Calculated properties

Q: What does HISS give for Mn at the Al position in wurtzite AlN (total magnetic moment 3 μB for q = +1 and 4 μB for q = 0) (remark: such values missed their lab check)?
A: The energy released on relaxing charge state +1 from the equilibrium geometry of charge state 0 to its own is 0.76 eV, the dimensionless Huang–Rhys coupling constant S for the defect relaxing in charge state +1 from its charge 0 geometry is 9.6, the effective phonon energy ħΩ in charge state +1, along the +1/0 configuration coordinate is 71 meV, the energy released on relaxing charge state 0 from the equilibrium geometry of charge state +1 to its own is 0.90 eV, the dimensionless Huang–Rhys coupling constant S for the defect relaxing in charge state 0 from its charge +1 geometry is 11 and the effective phonon energy ħΩ in charge state 0, along the +1/0 configuration coordinate is 74 meV.

Q: What does DFT-HSE06 give for F on O's site next to Zr on Hf's site in monoclinic HfO2 (space group P21/c) (in its lowest form at each charge) (remark: the supercell may bias an open shell's anisotropy; not checked against measurements)?
A: The ΔE^f (q = 0, hydrostatic, ΔV/V0 = -1.5%) is 60 meV, the ΔE^f (q = 0, hydrostatic, ΔV/V0 = +1.5%) is -57 meV, the strain-induced shift in formation energy under -2% in-plane biaxial strain on (001), charge state q = 0 is 47 meV, the strain-induced shift in formation energy under +2% in-plane biaxial strain on (001), charge state q = 0 is -85 meV, the strain-induced shift in formation energy for charge state q = 0, uniaxial stress along [100], ε = -1% is 30 meV and the strain-induced shift in formation energy for charge state q = 0, uniaxial stress along [100], ε = +1% is -33 meV.

Q: What does HSE06 ΔSCF on r²SCAN+rVV10 geometries give for a surface Zn atom (bonded to 3 S, and to Cl of the adsorbate; 0.3 Å below the adsorbate-free surface's top heavy atom) beside intact adsorbed HfCl4 on bare zinc-blende ZnS(110) (areal coverage of 0.82 per square nanometer) (remark: its lab check passed, but had no case like this; its calibration, in a metal, may not carry over)?
A: The Zn 2p3/2 binding energy (referenced to the vacuum level of the adsorbate-free surface, calibrated to one measured line) is 1027.25 eV.

Task: estimate the LAK ΔSCF on r²SCAN geometries result for an O atom (neighbours Ga at 1.87 Å (which has 4 O), Zn at 1.99 Å (4 O), Zn at 2.04 Å (4 O), Zn at 2.08 Å (4 O)) in amorphous Ga-Zn-O with Ga:Zn = 1:1 (melt-quench model no. 8, without defects) (remark: not checked against measurements; a learned potential made the glass).
Answer: O 1s XPS binding energy shift vs. the mean over O atoms in the defect-free film 0.20 eV

Task: estimate the DFT-r2SCAN result for interstitial W in zinc-blende GaAs (space group F-43m) (net spin 2 μB at charge +2 and 1 μB at charge +1) (remark: such barriers missed their lab check, and real ones can be far lower).
Answer: Marcus barrier for electron capture in charge state +2 0.44 eV and nonradiative hole capture barrier in the Marcus approximation, charge state +1 before capture 0.02 eV

Q: What does HISS give for a Ge vacancy near the Ge/Si(001) interface with the Ge pseudomorphic (2.2 Å into the Ge from interface 1, at a site bonded to 4 Ge) (remark: one site in one model; the same calculation in HSE06 missed its lab check)?
A: The Hubbard U of the defect level, U_eff, with q = -1 as the middle charge state is 0.33 eV.

Q: What does HSE06 on r²SCAN geometries give for an O atom (bonded to 2 Ga and 1 Zn; 2.86 Å from the defect) at an O vacancy holding one H (charge +1; as H on metal; the missing O was bonded to 2 In and 2 Ga; nearest metals Ga at 1.9 Å, In at 2.3 Å, Ga at 2.5 Å, In at 2.8 Å and Ga at 3.6 Å) in amorphous In-Ga-Zn-O (In:Ga:Zn = 2:3:1) (remark: such values missed their lab check; a learned potential made the glass)?
A: The ¹⁷O NMR quadrupolar coupling parameter C_Q is 5.88 MHz.

Task: estimate the LAK on r²SCAN geometries result for an O atom (bonded to 2 In and 1 Ga; 3.92 Å from the defect) at an O vacancy holding two H (charge +2; as one H on metal and a hydroxyl; the missing O was bonded to 3 Ga; nearest metals Ga at 1.9 Å, Ga at 2.0 Å, Ga at 2.4 Å, In at 3.3 Å and Ga at 3.3 Å) in amorphous In-Ga-O with In:Ga = 1:1 (remark: such values missed their lab check; a learned potential made the glass).
Answer: ¹⁷O NMR quadrupolar coupling parameter C_Q 4.83 MHz

Q: What does transition-state theory on PBEsol with r²SCAN+rVV10's prefactor give for a single Au adatom at a close-packed step of Ag(100) (remark: the same calculation in r2SCAN+rVV10 missed its lab check on barriers)?
A: The hopping rate per path for step descent at 25 °C is 0.099 s⁻¹, the hopping rate per path for step descent at 100 °C is 46 s⁻¹, the hopping rate per path for step descent at 250 °C is 51000 s⁻¹ and the hopping rate per path for step descent at 400 °C is 2.5e+06 s⁻¹.

Task: estimate the BEEF-vdW on rev-vdW-DF2 geometries result for an ordered monolayer of the alcohol C10H5F17O (R-OH → RO* + H*, R = 1H,1H,2H,2H-perfluorodecyl, H* on a surface anion) on bare α-Al2O3(1-102) (2.74 molecules per nm², 2 per cell) (remark: this kind of calculation missed its lab check; such changes were mostly too negative).
Answer: work function change upon coating (vacuum level shift, no band bending) 0.36 eV

Q: What does HISS give for an O vacancy in amorphous Sn-Zn oxide (Sn:Zn = 1:1) (24 sampled sites that can trap electrons, Fermi level at the conduction band minimum) (remark: a learned potential made the glass; not checked against measurements)?
A: The percentage of sites with q = 0 as the lowest-energy charge state is 88 % and the percentage of sites with q = +2 as the lowest-energy charge state is 12 %.

Q: What does LC-ωPBE-D3(BJ)/SMD//B3LYP-D4 give for the aqueous cleavage of the Si-O bond of Si(OH)2-O in the ring Si(OH)2O(SiH2O)4 (a cluster model of SiO2) by HF with HCl (3 additional explicit water molecules, 1 M preassociated etchant, associative pathway) (remark: this method missed its lab check; in ωB97M-V/SMD it lies below a neighboring minimum, so is no barrier from that side)?
A: The G(TS2) − G(separated reactants) for H transfer at 25 °C is 37.4 kJ mol⁻¹.

Q: What does DFT-r2SCAN give for oxygen interstitial defect in amorphous In-Ga-Zn oxide of metal composition In:Ga:Zn = 3:1:2 (averaged across sites, EF at the CBM, relative to half the O₂ energy) (remark: a learned potential made the glass; not checked against measurements, and a related check on crystals missed)?
A: The energy required to form the defect in charge state -2 is -0.48 eV.

Q: What does r²SCAN+rVV10 give for the reaction O-SiH2(NHtBu)* + NH3 → O-SiH(NH2)(NHtBu)* + H2 (co-reactant's ligand exchange; following O-H* + SiH2(NHtBu)2 → O-SiH2(NHtBu)* + tBuNH2; the grafted Si is bonded to one O of the surface) on OH-terminated α-cristobalite SiO₂(101) with 4.9 OH nm⁻² as single silanols (computational cell spanning 1.63 nm^2)?
A: The highest occupied level of the slab relative to the vacuum level before the reaction is -6.45 eV, the E_LUMO − E_vac of the slab before reaction is -1.18 eV and the outward dipole change Δμ per cell (TS − initial surface) is 0.42 e Å.

Task: estimate the DD-PBE0 on HSE06 geometries result for the Ge-Ca pair (Ge_Ga–Ca_Ga) in wurtzite GaN (charge +1, spin 1/2, about C1 symmetry, nucleus: Ga with 4 N at 1.93 to 1.95 Å, 3.37 Å from the atom with the most spin) (remark: the isotropic part lacks core polarization).
Answer: A_iso(⁶⁹Ga) -12.2 MHz and anisotropic part (A∥ − a_iso)/2 of the ⁶⁹Ga hyperfine interaction 0.52 MHz

Task: estimate the r²SCAN+rVV10 result for a free-standing (0001) film of hexagonal La₂O₃, space group P-3m1, 6 cation layers thick (indices on the 3.9×3.9×6.1 Å cell, (2×2) cell, no passivation, 1 substitutional Al on La per 53 Å² supercell, dopants at mid-slab) (remark: not checked against measurements).
Answer: dopant-induced mean bond-vector change of cation layer 1 (counted from each surface and averaged over both faces) 0.12 angstrom, dopant-induced mean bond-vector change of cation layer 2 (counted from each surface and averaged over both faces) 0.15 angstrom and dopant-induced mean bond-vector change of cation layer 3 (counted from each surface and averaged over both faces) 0.33 angstrom

Task: estimate the r²SCAN+rVV10 result for a C atom (in CH3; bonded to 3 H, and to Si of the surface) of reacted GaMe3 (split into C2H6BrGa (with Br from the slab, with no bond to the surface) and CH3 (on Si)) on dimerized Si(100) (2×1) with a monolayer of Br, one on each dimer atom (areal coverage of 0.85 per square nanometer) (remark: other products may be lower).
Answer: internuclear distance of the carbon-hydrogen bond 1.09 angstrom, C–Si(surf) bond length 1.88 angstrom and Δz above the uppermost heavy atom of the adsorbate-free surface -0.2 angstrom

Q: What does r²SCAN on HSE06 geometries give for Te at the O position in wurtzite ZnO (space group P6₃mc, #186) (charge +1, spin 1/2, about C1 symmetry, nucleus: O with 4 Zn at 1.94 to 1.99 Å, 3.25 Å from the atom with the most spin)?
A: The eQV_zz/h at the ¹⁷O nucleus is -1.65 MHz and the net unpaired spin inside the atomic Voronoi polyhedron is 0.038 electrons.

Q: What does PBEsol at r²SCAN's lattice give for the Si-N pair (Si_Ga–N_P) in zinc blende GaP (space group F4̄3m, #216) (charge 0, C3v symmetry, local vibrational mode: the highest of 2, shared by the defect's N and Si)?
A: The vibrational wavenumber in the harmonic approximation using a cell with 64 sites and a single k point is 551 cm⁻¹.

Task: estimate the r²SCAN+rVV10 result for the band of the C-C stretch of CH bonded to two C and Ru (the higher in wavenumber of 2 such; 2 modes per cell) at the reacting site after the step RuCp2 → Ru(C5H5)* + C5H5* on bare iridium (111) substrate (slab model with a cell area of 1.0 nm²) (remark: such values missed their lab check in r2SCAN+rVV10; the product may have lower forms).
Answer: intensity-weighted band center in the harmonic approximation 1372 cm⁻¹ and harmonic wavenumber with deuterium substituted for hydrogen 1339 cm⁻¹

Task: estimate the r²SCAN molecular dynamics result for the recoil ejection of ZrF from the surface of initially bare monoclinic ZrO2(-111), then modified (O replaced by 2 F: 10.5 per nm²) (kick along the outward normal to the group ZrF as a whole with ligands that it shared with its neighbours, which has 3 Zr-O, 4 Zr-F and 1 F-Zr bonds to the surface and whose Zr lies 4.33 Å below the highest atom, 1.33 nm² cell at 0 K, one trajectory after a recoil of 19.78 eV, the departing fragment being the kicked atoms with any ligands that hung on them, less any that have broken away) (remark: may be off, as the trajectory didn't conserve energy well).
Answer: perpendicular kinetic energy of the ejecting fragment, t = 84.69 fs 5.82 eV, perpendicular kinetic energy of the ejecting fragment, t = 101.42 fs 3.88 eV, perpendicular kinetic energy of the ejecting fragment, t = 123.56 fs 1.62 eV, perpendicular kinetic energy of the ejecting fragment, t = 160.08 fs 0.93 eV, perpendicular kinetic energy of the ejecting fragment, t = 193.18 fs 1.39 eV and perpendicular kinetic energy of the ejecting fragment, t = 231.7 fs 0.75 eV

Task: estimate the r²SCAN+rVV10//rev-vdW-DF2 result for MoOCl₃(ads) → MoOCl₂(ads) + Cl(ads) on Mo₃Si(110) (Si termination, Si precoverage 17.7 nm⁻²) (periodic surface cell of 1.35 square nanometres) (remark: this method puts whole depositions too far uphill; the surface itself rearranges; an adsorbed state may be short-lived; the search may have missed a lower arrangement of the layer).
Answer: reaction energy with each species adsorbed separately -0.72 eV

Q: What does DFT-PBEsol give for Ni₃Al (space group Pm3̄m, #221) (ordered fcc (L1_2), tensile axis ∥ [110], σij = 0 except for the axial component)?
A: The volume strain εV in tension at ε = 1% is 0.4 %, the volume strain εV in tension at ε = 2.5% is 1.0 %, the volume strain εV in tension at ε = 5% is 1.7 %, the volume strain εV in tension at ε = 6.2% is 1.9 %, the volume strain εV in tension at ε = 7.5% is 2.0 % and the volume strain εV in tension at ε = 10% is 2.0 %.

Q: What does DFT-HSE06 give for Rh at the Ga position in beta-Ga₂O₃ (space group C2/m, #12) (charge +1, spin 1/2, on the Ga site with 6 O at a mean 2.00 Å, about Cs symmetry, nucleus: Ga with 4 O at 1.82 to 1.88 Å, 3.36 Å from the atom with the most spin, mean of 2 alike) (remark: the sign means little, as η is near 1)?
A: The ⁶⁹Ga quadrupolar coupling constant CQ is 22.1 MHz and the ηQ is 0.95.